DFT results

Crystal  Symmetry  Theory  Magnetic moment [μB/atom]
TiNb₂C₃  C2/m, #12  r2SCAN  0.00
ordered Ra₂Ge₀.₅Si₀.₅Se₄  Pmc2₁, #26  r2SCAN+rVV10  0.00